Computed values

A15 Mo3Sn (+0.8% biaxial strain parallel to (110)) was studied in HSE06, where its density of states within about 0.2 eV of the Fermi energy equals 0.485 states/eV per atom, its total energy per atom referenced to zero strain equals 2.650 meV atom⁻¹ and its mean in-plane normal stress in the tension-positive convention equals 3.275 GPa. MgLaScIn (space group Imm2) was studied in PBEsol, where its cell volume per atom equals 25.6 A^3/atom. Within r2SCAN, NiCuTe (space group F-43m) (under 20 GPa pressure) is found to have a min. optical phonon freq. at Γ (imag. as negative) of 168.8 cm-1. ZrIrCu (space group Cmcm) (under 5 GPa pressure) was studied in PBEsol, where its cell volume per atom equals 15.6 A^3/atom. MgSnSiO5 (space group Cc) was studied in r2SCAN, where its average electron effective mass equals 0.40 m0. Within PBEsol, MgLaCuP2 (space group P3m1) is found to have an elastic Debye temperature θD of 374.3 K. Within r2SCAN, Li2PbGeTeS2Se (space group Cm) (remark: doubtful) is found to have a directionally averaged hole effective mass (harmonic mean) of 0.782 m0. Y2Ag3Pt3P2 (space group Fmm2) was studied in r2SCAN+SOC, where its calculated energy gap equals 0.00 eV. Within PET-OMat-S (machine-learned potential), ordered Ga0.2Al0.8N (space group R3m) (remark: without LO-TO splitting) is found to have a highest Γ-point phonon frequency of 820 cm-1. HfRuRhGa (space group F-43m) was studied in HISS, where its calculated energy gap equals 0.00 eV. Cd2HgSe3 (space group Cc) was studied in HSEsol, where its cell volume per atom equals 28.1 A^3/atom. Ag3CuIn2 (space group Pm) was studied in HISS, where its cell volume per atom equals 18.2 A^3/atom.